{"formula": "orthorhombic SrZn", "sg": "Pnma", "xc": "r2SCAN", "remark": "the magnetic order is undecided", "absolute value of the spin polarization at E_F [%]": 3}